Simulation summary

Measurements on Pb2P2Se6 (monoclinic, P21/c) find a density of 6.1 g/cm³ (X-ray). At the r2SCAN+rVV10 level, trigonal lead hexaselenohypodiphosphate (P-31c) shows a crystal density of 5.52 g/cm^3, an energy relative to the most stable decomposition products of 63 meV per atom and a cohesive energy of 3.30 eV atom⁻¹.